Simulation summary

Calculations on orthorhombic CsRbNa4B2O6 [Pmm2, #25] with r2SCAN (remark: doubtful: it includes the strain energy of another functional's geometry) yield an energy of mixing from CsNa2BO3 and RbNa2BO3 in the Pmmn structure of 1.533 meV/atom.